{"compound": "intermetallic IrRh2In3", "space_group": "Cmmm", "system": "(0 1 0) surface, 19.7 Å film", "method": "r²SCAN+SOC", "work function φ [eV]": 4.69}
{"compound": "intermetallic Sr2Pt2In", "space_group": "C2/c", "system": "(0 1 0) surface, 11.9 Å film", "method": "r²SCAN", "work function φ [eV]": 3.01}
{"compound": "GeSbTe3", "system": "Pb_Sb in a sheet, 1 in 8", "method": "HSE", "work function φ [eV]": 5.14}
{"compound": "ZrVSnSe6 (zirconium vanadium tin selenide)", "space_group": "Cm", "system": "freestanding sheet, 1 layer", "method": "r²SCAN+D3(BJ)", "work function φ [eV]": 5.91}
{"compound": "B11 TiAg", "system": "(1 0 1) surface, 10.8 Å film", "method": "r²SCAN", "work function φ [eV]": 4.10}
{"compound": "YGaGe (yttrium gallium germanide)", "space_group": "P3m1", "system": "(11-20) surface, 4.1 Å film", "method": "HISS", "work function φ [eV]": 4.33}
{"compound": "In6TeS2Se3", "system": "Cl_Se (site 1 of 3) in a sheet, 16.7% Cl", "method": "mBEEF", "remark": "doubtful", "work function φ [eV]": 4.04}
{"compound": "Co2MoSi3 (cobalt molybdenum silicide)", "space_group": "R3m", "system": "(11-20) surface, 9.5 Å film", "method": "optB86b-vdW", "work function φ [eV]": 4.83}
{"compound": "LaIrGe2Si", "space_group": "I4mm", "system": "(1 0 0) surface, 6.6 Å film", "method": "vdW-DF2", "work function φ [eV]": 3.95}
{"compound": "intermetallic Pt2NiCuAl6", "space_group": "P3m1", "system": "(11-20) surface, 4.1 Å film", "method": "r²SCAN", "work function φ [eV]": 4.70}
{"compound": "ZrTa2WC4 (zirconium tantalum tungsten carbide)", "space_group": "R3m", "system": "(11-20) surface, 7.9 Å film", "method": "HSE", "remark": "doubtful: the k-mesh, or the interpolation on it, may be too coarse", "work function φ [eV]": 3.66}
{"compound": "intermetallic BaPt2In", "space_group": "P6_3/mmc", "system": "(10-10) surface, 4.0 Å film", "method": "HSE", "work function φ [eV]": 2.51}
{"compound": "intermetallic BaCa2Mg", "space_group": "P4mm", "system": "(1 1 0) surface, 11.6 Å film", "method": "HSE", "work function φ [eV]": 2.63}
{"compound": "intermetallic Y3Zn2Ga", "system": "(110) slab, about 8 Å thick", "method": "LDA", "work function φ [eV]": 3.82}
{"compound": "Pd4AuIn", "space_group": "C2/m", "system": "(100) surface, 16.8 Å film", "method": "r²SCAN", "work function φ [eV]": 4.43}
{"compound": "Ga8Sn", "space_group": "I4/mmm", "system": "(110) surface, 6.1 Å film", "method": "GGA-PBEsol", "work function φ [eV]": 4.46}
{"compound": "Ag5SnSe6 (silver tin selenide)", "space_group": "C2/m", "system": "(0 1 0) surface, 11.6 Å film", "method": "LDA", "work function φ [eV]": 5.16}
{"compound": "TaMoO4 (tantalum molybdenum oxide)", "space_group": "I4_1md", "system": "(1 0 0) surface, 6.9 Å film", "method": "mBEEF", "work function φ [eV]": 5.15}
{"compound": "intermetallic TaRh", "system": "(001) slab, about 11 Å thick ({0001} on the underlying hexagonal axes)", "method": "r²SCAN", "remark": "doubtful: this method may have relaxed the cell to another structure than the given one", "work function φ [eV]": 4.47}
{"compound": "Sc4Cu2ZnAl", "space_group": "R-3m", "system": "(11-20) surface, 9.3 Å film", "method": "GGA-PBEsol", "work function φ [eV]": 3.67}
{"compound": "intermetallic MnFe2Pt", "space_group": "I4/mmm", "system": "(1 0 0) surface, 5.4 Å film", "method": "HSE12s", "remark": "not the ground state", "work function φ [eV]": 4.11}
{"compound": "V4GeSiN2", "space_group": "P-6m2", "system": "(11-20) surface, 4.4 Å film", "method": "HSE12s", "work function φ [eV]": 4.09}
{"compound": "WP2 (tungsten phosphide)", "space_group": "Cmc2_1", "system": "(1 0 0) surface, 7.9 Å film", "method": "r²SCAN+SOC", "work function φ [eV]": 4.76}
{"compound": "intermetallic NbMo2", "space_group": "I4/mmm", "system": "(0 0 1) surface, 9.5 Å film", "method": "optPBE-vdW", "work function φ [eV]": 4.11}